First-principles data

film of V₃S(110) [I-42m] on CdTe(100) [F-43m], lattice match 2
functional: r²SCAN+rVV10 with HSE06 band edges
remark: this method failed a lab check: a barrier's change between two metals on one substrate
electron barrier: 0.130 eV
hole barrier: 1.16 eV

film of Nb₄O₅(100) [P4₂/nmc] on CuInSe₂(110) [I-42d]
functional: r²SCAN+rVV10 with HSE06 band edges
remark: this method failed a lab check: a barrier's change between two metals on one substrate
electron barrier: -0.116 eV
hole barrier: 0.858 eV

film of PtSi(101) [Pnma] on AlGaAs₂(112) [P-4m2] [zincblende (110)]
functional: r²SCAN+rVV10 with HSE06 band edges
remark: this method failed a lab check: a barrier's change between two metals on one substrate
electron barrier: 1.13 eV
hole barrier: 0.621 eV

Ni(111) on top of Sb₂O₃(100)
functional: r²SCAN+rVV10 with HSE06 band edges
electron barrier: 1.33 eV

film of Au(111) [Fm-3m] on RbLaS₂(0001) [R-3m]
functional: r²SCAN+rVV10 with HSE06 band edges
remark: this method failed a lab check: a barrier's change between two metals on one substrate
electron barrier: 3.07 eV
hole barrier: 0.356 eV

Fm-3m PtIn2(111) on Fm-3m K2SnCl6(111)
functional: r²SCAN+rVV10 with HSE06 band edges
remark: this method failed a lab check: a barrier's change between two metals on one substrate
electron barrier: 0.260 eV
hole barrier: 3.44 eV

1L-GaTe in contact with TiN(100)
functional: r²SCAN+rVV10 with HSE06 band edges
remark: this method failed a lab check: a barrier's change between two contacts, against spectra
electron barrier: 0.220 eV
hole barrier: 1.90 eV

1L-InSe in contact with ZrSiTe
functional: r²SCAN+rVV10 with HSE06 band edges
remark: this method failed a lab check: a barrier's change between two contacts, against spectra
electron barrier: 0.855 eV
hole barrier: 1.56 eV

film of Pd₄Se(100) [P-42₁c] on Si(100) [Fd-3m], lattice match 3
functional: r²SCAN+rVV10 with HSE06 band edges
remark: this method failed a lab check: a barrier's change between two metals on one substrate
electron barrier: 0.432 eV
hole barrier: 0.684 eV

monolayer ZrSe3 on TiN(100)
functional: r²SCAN+rVV10 with HSE06 band edges
remark: the sheet didn't stay whole; this method failed a lab check: a barrier's change between two contacts, against spectra
electron barrier: 0.332 eV
hole barrier: 0.892 eV

film of Mo₂B(211) [I4/mcm] on LaBr₃(10-11) [P6₃/m]
functional: r²SCAN+rVV10 with HSE06 band edges
remark: this method failed a lab check: a barrier's change between two metals on one substrate
electron barrier: 1.58 eV
hole barrier: 2.82 eV

film of Ti(0001) [P6₃/mmc] on Te₂O₅(001) [P2₁]
functional: r²SCAN+rVV10 with HSE06 band edges
remark: this method failed a lab check: a barrier's change between two metals on one substrate
electron barrier: 0.185 eV
hole barrier: 3.15 eV